Formula  Space group  Functional  Energy offset ΔE to the next same-spin valence band [eV]  Depth of the opposite-spin valence-band top below the VBM [eV]
tetragonal CuCs$_{2}$F$_{6}$  #139  DFT-r2SCAN  0.81  0.75